{"compound": "Na6HgSb", "space_group": "P-6m2", "system": "Sn_Sb, substituted fraction x = 1/6", "method": "PBEsol", "density of states within about 0.4 eV of the Fermi level [states/eV per atom]": 0.362}
{"compound": "TiAlC2", "space_group": "R-3m", "system": "Al_Ti×, simulation box of 28 atoms", "method": "r2SCAN", "density of states within about 0.4 eV of the Fermi level [states/eV per atom]": 0.419}
{"compound": "LaCo2B2", "space_group": "I4/mmm", "method": "PBEsol", "density of states within about 0.4 eV of the Fermi level [states/eV per atom]": 0.432}
{"compound": "MoNiCuAl", "space_group": "Pmmm", "method": "PBE", "density of states within about 0.4 eV of the Fermi level [states/eV per atom]": 0.960}
{"compound": "TaWMoN3", "space_group": "Pmn21", "system": "V_Ta×, simulation box of 24 atoms", "method": "WC", "density of states within about 0.4 eV of the Fermi level [states/eV per atom]": 0.339}
{"compound": "C15b MgCu4Sn", "method": "PBEsol", "density of states within about 0.4 eV of the Fermi level [states/eV per atom]": 0.194}
{"compound": "hexagonal nickel(II) telluride", "system": "(11-20) surface plane, d_slab = 6.0 Å", "method": "PBE", "density of states within about 0.4 eV of the Fermi level [states/eV per atom]": 0.764}
{"compound": "NbZrO4", "space_group": "P4/mmm", "method": "PBE", "remark": "doubtful", "density of states within about 0.4 eV of the Fermi level [states/eV per atom]": 0.547}